Simulation summary

In experiments on LiFe5O8 (P4332), the saturation magnetisation is 0.39 T (saturation). r2SCAN + spin-orbit coupling predicts that ordered lithium ferrite (LiFe$_{5}$O$_{8}$) has a spin-only saturation magnetization μ₀M_s of 0.40 T.